Computed values

With DFT (PBEsol), we obtain for a neutral Li monovacancy (VLi) in LiRh (P$\bar{6}$m2) (Li-rich case, periodic cell with 36 atoms) a ΔE$_f$ of 1.51 eV.
Calculations on a neutral Ga vacancy in spinel ZnGa2O4 (Fd-3m) (28-atom cell, from the pure elements) with SevenNet-l3i5+D3(BJ) (machine-learned potential) yield a ΔE$_f$ of 9.35 eV.
With PET-OMat-S (machine-learned potential), we obtain for a neutral Th monovacancy (VTh) in ThAu$_2$Al$_2$ (P4/nmm) (30-atom cell, μ$_i$ = μ$_i$(pure element)) a ΔE$_f$ of 3.54 eV.
Calculations on a neutral Sc-on-Al antisite in ScGa2AlN4 (P-42m) (32-atom cell, from the pure elements) with DFT (PBE) yield a ΔE$_f$ of -0.39 eV.
With DFT (PBE), we obtain for a neutral Sb monovacancy (VSb) in ordered InAs$_{0.5}$Sb$_{0.5}$ (P$\bar{4}$m2) (32-atom cell, μ$_i$ = μ$_i$(pure element)) (remark: doubtful) a ΔE$_f$ of 1.91 eV.
Calculations on a neutral I monovacancy (VI) in Mg$_2$AlN$_2$I (I$\bar{4}$m2) (30-atom cell, μ$_i$ = μ$_i$(pure element)) with r2SCAN meta-GGA yield a ΔE$_f$ of 1.96 eV.
Calculations on a neutral Nb monovacancy (VNb) (site 1 of 3) in NbMo (Cmm2) (Nb-rich case, periodic cell with 24 atoms) with MACE-MPA-0 (machine-learned potential) yield a ΔE$_f$ of 3.19 eV.
Calculations on neutral antisite Mo on the Al sublattice (MoAl) in MoAl$_{12}$ (Im$\bar{3}$) (Al-rich case, periodic cell with 26 atoms) with PET-OMAD-S (machine-learned potential) yield a ΔE$_f$ of 1.67 eV.
With r2SCAN meta-GGA, we obtain for a neutral Mo monovacancy (VMo) in ordered W$_{0.875}$Mo$_{0.125}$ (P$\bar{4}$m2) (Mo-rich case, periodic cell with 32 atoms) a ΔE$_f$ of 3.85 eV.
Calculations on neutral Cu at an interstitial site (Cu$_\text{i}$) in SrCd$_2$As$_2$ (P$\bar{3}$m1) (+1.2% biaxial strain in the (0001) plane of the ordered structure, 30-atom supercell, referenced to the pure elements) with PBE+D4 (remark: doubtful: it includes the strain energy of another functional's geometry) yield a ΔE$_f$ of 1.53 eV.
Calculations on neutral O at an interstitial site (O$_\text{i}$) in Ga$_2$NP (P3m1) (in-plane strain: -4.5% biaxial, plane: (0001), cell size: 36 atoms, μ$_i$ = μ$_i$(pure element)) with DFT (PBE) yield a ΔE$_f$ of -1.34 eV.
With DFT (PBEsol), we obtain for a neutral Se monovacancy (VSe) (6-fold site) in barium triselenide (BaSe$_3$) (P$\bar{4}$2$_1$m) (Se-rich case, periodic cell with 32 atoms) a ΔE$_f$ of 0.89 eV.
With rev-vdW-DF2, we obtain for neutral antisite Nb on the Mo sublattice (NbMo) in NbMoC$_2$ (P$\bar{3}$m1) (36-atom cell, μ$_i$ = μ$_i$(pure element)) (remark: doubtful: it includes the strain energy of another functional's geometry) a ΔE$_f$ of -0.49 eV.
Calculations on a neutral In vacancy (site 1 of 3) in In3GaN4 (P3m1) (32-atom cell, from the pure elements) with revPBE+D3(BJ) (remark: doubtful: it includes the strain energy of another functional's geometry) yield a ΔE$_f$ of 6.46 eV.
With MACE-MPA-0 (machine-learned potential), we obtain for neutral antisite Au on the Ag sublattice (AuAg) in AuAgIn (F$\bar{4}$3m) (24-atom cell, μ$_i$ = μ$_i$(pure element)) a ΔE$_f$ of -0.09 eV.
With DFT-LDA, we obtain for neutral antisite Zr on the Ti sublattice (ZrTi) in Sr$_3$ZrTi$_2$O$_9$ (P$\bar{3}$m1) (30-atom cell, μ$_i$ = μ$_i$(pure element)) (remark: doubtful) a ΔE$_f$ of 0.02 eV.
Calculations on a neutral Ge monovacancy (VGe) (next to 1 S and 2 Se) in ordered Sn$_{0.25}$Ge$_{0.75}$S$_{0.25}$Se$_{0.75}$ (Pm) (32-atom cell, μ$_i$ = μ$_i$(pure element)) with r2SCAN+rVV10 yield a ΔE$_f$ of 1.45 eV.
With SevenNet-l3i5 (machine-learned potential), we obtain for neutral F at an interstitial site (F$_\text{i}$) in rutile titanium dioxide (O-rich case, periodic cell with 24 atoms) a ΔE$_f$ of 0.68 eV.
Calculations on neutral antisite In on the Al sublattice (InAl) in In$_2$AlP$_2$Sb (Imm2) (30-atom cell, μ$_i$ = μ$_i$(pure element)) with DFT (PBEsol) yield a ΔE$_f$ of 0.37 eV.
Calculations on neutral antisite Si on the Sn sublattice (SiSn) in SnSi$_5$C$_6$ (P3m1) (48-atom cell, μ$_i$ = μ$_i$(pure element)) with DFT-LDA (remark: doubtful: it includes the strain energy of another functional's geometry) yield a ΔE$_f$ of -3.44 eV.
With BLYP, we obtain for a neutral O monovacancy (VO) (site 1 of 2) in ordered LiTa$_{0.5}$Nb$_{0.5}$O$_3$ (R3) (40-atom cell, μ$_i$ = μ$_i$(pure element)) (remark: doubtful: it includes the strain energy of another functional's geometry) a ΔE$_f$ of 6.25 eV.
Calculations on a neutral O monovacancy (VO) (next to 2 Cd and 4 Mg) in ordered Mg$_{0.4}$Cd$_{0.6}$O (C2/m) (30-atom cell, μ$_i$ = μ$_i$(pure element)) with DFT-LDA (remark: doubtful: it includes the strain energy of another functional's geometry) yield a ΔE$_f$ of 4.50 eV.
Calculations on neutral antisite Sn on the Ge sublattice (SnGe) (site 2 of 4) in ordered Sn$_{0.2}$Ge$_{0.8}$Te (Cm) (30-atom cell, μ$_i$ = μ$_i$(pure element)) with revTPSS (remark: doubtful) yield a ΔE$_f$ of -0.33 eV.
With DFT-LDA, we obtain for a neutral N monovacancy (VN) (site 6 of 6) in GaAl$_5$N$_6$ (Cm) (36-atom cell, μ$_i$ = μ$_i$(pure element)) (remark: doubtful: it includes the strain energy of another functional's geometry) a ΔE$_f$ of 6.59 eV.